ScNbGe2 [Pmn21] | r2SCAN+rVV10 | net magnetic moment μ 0.0 Bohr magnetons per atom
CsNi3Ge4 (cesium nickel germanide) [R-3m] | GGA-PBEsol | net magnetic moment μ 0.0 Bohr magnetons per atom
Cd2BeO3 (cadmium beryllium oxide) [Cmc2_1] | r²SCAN | net magnetic moment μ 0.0 Bohr magnetons per atom
Y2HfO5 (yttrium hafnium oxide) [P-1] | r²SCAN | net magnetic moment μ 0.0 Bohr magnetons per atom
Cs2GeTeS2 [C2/m] | r2SCAN+rVV10 | net magnetic moment μ 0.0 Bohr magnetons per atom
Mg26AgSe26At [Cm] | HSEsol | net magnetic moment μ 0.0 Bohr magnetons per atom
V-Rh-Zn-Ga compound VRh4Zn4Ga [Amm2] | r²SCAN (remark: the magnetic order is undecided) | net magnetic moment μ 0.0 Bohr magnetons per atom
Si2Se3S [I2_12_12_1] | r2SCAN+rVV10 | net magnetic moment μ 0.0 Bohr magnetons per atom
Cd7PdMg8Si16P32 [P-4] | r2SCANh | net magnetic moment μ 0.0 Bohr magnetons per atom
Ti10O13 (titanium oxide) [C2/m] | r2SCAN+U | net magnetic moment μ 0.0 Bohr magnetons per atom
Na-Rh-In compound NaRh5In4 [C2/m] | GGA-PBEsol | net magnetic moment μ 0.0 Bohr magnetons per atom
Ta17SbN30 [Amm2] | r²SCAN | net magnetic moment μ 0.0 Bohr magnetons per atom
NdRuSi2 [P21/m] | r²SCAN (remark: 4f moments left out) | net magnetic moment μ 0.0 Bohr magnetons per atom
Rb3Al2Si2 [I4/mmm] | r2SCAN+rVV10 | net magnetic moment μ 0.0 Bohr magnetons per atom
AlFeCa3Si3O12 [Ia-3] | r2SCAN+U | net magnetic moment μ 0.0 Bohr magnetons per atom
Ti-Nb-W-Tl compound Ti4Nb4W4Tl3 [I4/mmm] | r²SCAN | net magnetic moment μ 0.0 Bohr magnetons per atom
Na3CaBiO5 (sodium calcium bismuth oxide) [C2/m] | r2SCAN+rVV10 | net magnetic moment μ 0.0 Bohr magnetons per atom
Ga7Al7O18 (gallium aluminum oxide) [R32] | r2SCAN+rVV10 | net magnetic moment μ 0.0 Bohr magnetons per atom
Li-Hf-Pt-Al compound LiHfPtAl [F-43m] | r²SCAN | net magnetic moment μ 0.0 Bohr magnetons per atom
BeBa2S2F2 [Ibam] | r2SCAN+rVV10 | net magnetic moment μ 0.0 Bohr magnetons per atom
PbCu2O2 [C2/c] | GGA-PBEsol | net magnetic moment μ 0.0 Bohr magnetons per atom
WSi2O6 [C2/c] | r2SCAN+U (remark: the magnetic order is undecided) | net magnetic moment μ 0.2 Bohr magnetons per atom
SrPb2Hf2S7 [Cmc21] | r2SCANh | net magnetic moment μ 0.0 Bohr magnetons per atom
In2LiK5NHS5 [Cc] | r2SCAN+rVV10 | net magnetic moment μ 0.0 Bohr magnetons per atom